Calculated properties

With HSE, we obtain for triclinic CaLa7Ta8O8N16 [P1] a net moment of 0.00 μB per atom.

Calculations on TaNb2W2 [Cmcm] with r²SCAN yield a net moment of 0.00 μB per atom.

Calculations on ZrPd6Bi [P4/mmm] with r²SCAN yield a net moment of 0.00 μB per atom.

With r²SCAN, we obtain for triclinic NiGaO3 [P-1] (remark: the magnetic order is undecided) a net moment of 0.00 μB per atom.

With r²SCAN, we obtain for Sc7V8TcO32 [C2] a net moment of 0.00 μB per atom.

Calculations on monoclinic AuGeI5 [C2/c] with r2SCAN+rVV10 yield a net moment of 0.00 μB per atom.

With r²SCAN, we obtain for La2MgO2Se2 [P-4m2] a net moment of 0.00 μB per atom.

With r2SCANh, we obtain for monoclinic K4(CO3)2·3H2O [C2/c] a net moment of 0.00 μB per atom.

With r2SCAN+rVV10, we obtain for rhombohedral LiHoS2 [R-3m] (remark: 4f moments left out) a net moment of 0.00 μB per atom.

Calculations on cubic ZrAl2 [Fd-3m] with r²SCAN yield a net moment of 0.00 μB per atom.

With r²SCAN, we obtain for SrMgPt [Pnma] a net moment of 0.00 μB per atom.

Calculations on tetragonal TbBi2O4Cl [P4/mmm] with r2SCAN+D4 (remark: 4f moments left out) yield a net moment of 0.00 μB per atom.

Calculations on tetragonal CrFe11Si4 [P4mm] with r²SCAN (remark: the magnetic order is undecided) yield a net moment of 0.00 μB per atom.

With r2SCAN+U+rVV10, we obtain for monoclinic CuV(PO4)2 [P21/m] (remark: the magnetic order is undecided) a net moment of 0.00 μB per atom.

Calculations on rhombohedral La4Mg3Al [R-3m] with r²SCAN yield a net moment of 0.00 μB per atom.

With r²SCAN, we obtain for hexagonal YPd2Al3 [P6/mmm] a net moment of 0.00 μB per atom.

With HSEsol, we obtain for triclinic Ag18MnN6Se5O18 [P1] (remark: the magnetic order is undecided) a net moment of 0.02 μB per atom.

With r²SCAN, we obtain for K2Sr3Br8 [C2] a net moment of 0.00 μB per atom.

With r²SCAN, we obtain for rhombohedral TaFe [R-3m] a net moment of 0.00 μB per atom.

With r²SCAN, we obtain for YPt3Al2 [Imma] a net moment of 0.00 μB per atom.

Calculations on rhombohedral YIn2Se4 [R-3m] with r2SCAN+rVV10 yield a net moment of 0.00 μB per atom.

With r²SCAN, we obtain for rhombohedral PdGe64 [R-3m] a net moment of 0.00 μB per atom.

With r²SCAN, we obtain for GdNi [Cmcm] a net moment of 3.72 μB per atom. When it is measured, the saturation moment per atom is 3.7 μB (bulk magnetization).

With r2SCAN+rVV10, we obtain for PbGeS2 [P21/m] a net moment of 0.00 μB per atom.